Simulation summary

BaOsF₆ (R-3, No. 148) / HISS / atomic volume 15 A^3/atom
Hg₅ZnSe₅Te (Pmm2, No. 25) / SCAN / calculated band gap 0.0 eV